DFT results

When single-layer α-In2Se3-structured Al2S2Se with atomic planes S/Al/Se/Al/S from the bottom up (in a form with sixfold metals and the middle anion off-centre, on its own relaxed lattice) is calculated with LDA (remark: not checked against measurements), the energy relative to the polar form is -112.17 meV per 5-atom cell.
We ran PBEsol on an α-In2Se3-type monolayer of In2SSe2 (Se-In-S-In-Se from the bottom) (in a form with sixfold metals and the middle anion centred (AbCaB), on the polar form's lattice) (remark: not checked against measurements) and found that its energy relative to the polar form is 164.58 meV per 5-atom cell.